Calculated properties

With ωB97M-V/SMD//B3LYP-D4, we obtain for the intermediate in the aqueous cleavage of the Al-O bond of Al(OH)2(H2O)-OAl(OH)2(H2O) (a cluster model of Al2O3) by acetic acid (3 further explicit waters, etchant at 1 mol/L, a path on which the metal first binds the new group; at this point: with the bond whole and a new group other than water on the metal) an Al-O Wiberg bond order (bond to the leaving group) of 0.39.